- SnHfS2Se2 (space group P3m1): PBE+D3(BJ) mean atomic volume 23.7 A^3/atom
- TlScTe2 (space group P4/mmm): PET-OMat-S (machine-learned potential) mean atomic volume 28.1 A^3/atom
- GeSi2O6 (space group C2): SevenNet-l3i5 (machine-learned potential) mean atomic volume 13.6 A^3/atom
- La7Os2Ni2B9 (space group C2/m): PBE mean atomic volume 19.8 A^3/atom
- V9FeC6 (space group I4/m): PBE mean atomic volume 9.3 A^3/atom
- SiGe (space group P63/mmc), 2 GPa: GFN1-xTB (tight binding) mean atomic volume 18.2 A^3/atom
- RbZn2BO3Cl2 (space group R32): AM05 mean atomic volume 21.9 A^3/atom
- Mo4S5Se3 (space group Cm): PET-MAD-S 1.6+D3(BJ) (machine-learned potential) mean atomic volume 18.8 A^3/atom